Simulation summary

Formula; Space group; Method; Remark; Result
MgCdGe2P4; I-4; hybrid DFT (HSE06); -; computed least direct gap 2.18 eV
Pb(BF4)Cl; Pmn21; hybrid DFT (HSE06); -; computed least direct gap 5.77 eV
YCr(BO3)2; R-3; hybrid DFT (HSE06); -; "computed least direct gap 5.16 eV; computed band gap with spin-orbit coupling 5.16 eV"
AuAsO4; C2/c; hybrid DFT (HSE06); -; computed least direct gap 3.84 eV
Na3NdBr6; R3; hybrid DFT (HSE06); 4f levels left out; computed least direct gap 5.55 eV
NdPdBr; P-3m1; hybrid DFT (HSE06); 4f levels left out; computed least direct gap 1.09 eV
Cu2CdGeSeS3; Cm; hybrid DFT (HSE06); -; "computed least direct gap 1.46 eV; computed band gap with spin-orbit coupling 1.44 eV; density 4.84 g/cm³; energy above competing phases 4 meV/atom"
Rb2AgScBr6; Fm-3m; hybrid DFT (HSE06); -; computed least direct gap 4.29 eV